tetragonal AgGaZn₅ (space group P4/mmm, #123) by N12 → energy of formation 0.1 eV/atom